Calculations on Ga<sub>2</sub>NiMgBa (P4/mmm) with DFT (r2SCAN) yield an electronic DOS at the Fermi energy of 0.35 per eV per atom.
Calculations on Tl<sub>2</sub>GeIBrCl<sub>2</sub> (I4mm) with r²SCAN+rVV10 yield an EFG tensor eigenvalue V<sub>zz</sub> for Cl of 11.8 ×10²¹ V/m², an EFG asymmetry parameter η at the Cl site of 0.12, a magnitude of e²qQ/h at the Cl site of 23.3 MHz and a frequency of the uppermost Cl NQR line of 11.7 MHz.
With DFT (r2SCAN), we obtain for Ag<sub>4</sub>LaSr<sub>3</sub> (P4/mmm) a hyperbolic bandwidth of 0.00 eV and an average interband ε₂ between 800 and 2500 nm of 19.
With DFT (r2SCAN), we obtain for IrRu<sub>2</sub>Sc<sub>3</sub> (P4/mmm) a Sc-3d N(E<sub>F</sub>) per eV per Sc atom of 0.37, a Ru-4d N(E<sub>F</sub>) per eV per Ru atom of 0.46 and an Ir-5d N(E<sub>F</sub>) per eV per Ir atom of 0.21.